Q: What does WC give for FeTa3 in #225 (remark: doubtful: it includes the strain energy of another functional's geometry)?
A: The ΔE_mix vs. Im-3m Ta and Im-3m Fe is -10.12 meV per atom.

Task: estimate the r²SCAN+rVV10 result for Fe3Ta in #225 (remark: doubtful: it includes the strain energy of another functional's geometry).
Answer: ΔE_mix vs. Im-3m Ta and Im-3m Fe -22.15 meV per atom